First-principles data

| compound | system | method | remark | NQCC C_Q for ¹⁷O [MHz] | electric-field-gradient (EFG) asymmetry η |
|---|---|---|---|---|---|
| a-InGaZnO4 model prepared by cooling at 3 K/ps | O atom (bonded to 1 In, 1 Ga and 1 Zn; 2.71 Å from the defect) at an O vacancy holding one H (charge -1; as H on metal; the missing O was bonded to 1 In, 1 Ga and 2 Zn; nearest metals Zn at 1.6 Å, Zn at 1.9 Å, Ga at 2.2 Å, In at 2.6 Å and Ga at 3.0 Å) | r2SCAN meta-GGA | such values missed their lab check; a learned potential made the glass; metals trap two of the electrons, and in HSE06 such forms are almost never as stable as charge +1 | 4.35 | 0.69 |